DFT results

Fm-3m Co$_2$FeAl(111)/R-3m RbTmO$_2$(0001); r2SCAN+rVV10; shortest distance across: 3.81 Å; interface dipole: 2.89 eV
Cmcm HfGe$_2$(001)/P4$_2$/mnm ZnF$_2$(100); r2SCAN+rVV10; shortest distance across: 1.98 Å; interface dipole: -0.615 eV
Pm-3m NiAl(110)/Pm-3m BaSnO$_3$(100), coincidence cell 2; r2SCAN+rVV10; shortest distance across: 1.89 Å; interface dipole: 0.876 eV
R-3m CdCl$_2$(0001)/R-3c IrF$_3$(0001); r2SCAN+rVV10; shortest distance across: 2.13 Å; interface dipole: -1.21 eV
I41/amd Sn(110) on F-43m ZnS(110); r2SCAN+rVV10; shortest distance across: 2.59 Å; interface dipole: -0.580 eV
P-6m2 WN(0001) on Pnma BiF3(100); r2SCAN+rVV10; shortest distance across: 1.91 Å; interface dipole: 0.0876 eV
Pm-3m TmMg(111) on Fm-3m CdF2(111), fit 3; r2SCAN+rVV10; shortest distance across: 1.85 Å; interface dipole: -0.719 eV
P6$_3$22 Ni$_3$N(0001)/F-43m AlSb(111)A, coincidence cell 3; r2SCAN+rVV10; shortest distance across: 2.36 Å; interface dipole: 1.79 eV